Calculated properties

| formula | symmetry | case | functional | result |
|---|---|---|---|---|
| ScHfRhZn | F-43m | Ag substituting for Rh, 1 in 8 | DFT (r2SCAN) | substitutional energy 1.77 eV |
| LaCuAuGe2 | I-4m2 | - | DFT (r2SCAN) | mean density of states in a window of roughly ±0.2 eV centred on E_F 0.260 states/eV per atom |
| In3As2Sb | Cmc21 | Pb dopant on an In site (site 3 of 3), 4.17% Pb | r²SCAN+rVV10 | calculated energy gap between occupied and unoccupied states 0.000 eV |
| V2Ni3 | Cmcm | (100) surface, 12.6 Å film | DFT-PBEsol | net magnetic moment μ 0.42 μ_B/atom |